Compound & System & Theory & Remark & Dopant site energy relative to the mid-film position (negative = more stable) [eV per Al] \\
\hline
unsupported (111) nanosheet comprising 6 cationic layers of orthorhombic Pca21-HfO$_{2}$ & polar axis c, OH⁻ and H⁺ added on the positive and negative faces (1 × each), co-doped 2 Al for Hf and 1 O vacancy per 45 Å² cell, dopants in the negative face's top cation layer & one-shot HSE06 on r2SCAN+rVV10 orbitals and geometries & the same calculation in r2SCAN+rVV10 missed its lab check; includes a lasting rearrangement of the host; the doped film is only metastable with the dopants in the middle & -0.786 \\
unsupported (111) nanosheet comprising 6 cationic layers of orthorhombic Pca21-ZrO$_{2}$ & polar axis c, 1 × (OH⁻ on +P face, H⁺ on −P face) per 46 Å² cell, 2 Al on Zr sites and 1 O vacancy per cell, dopants in the outermost cation plane on the positive side & r2SCAN on r2SCAN+rVV10 geometries & the same calculation in r2SCAN+rVV10 missed its lab check; includes a lasting rearrangement of the host & -0.746 \\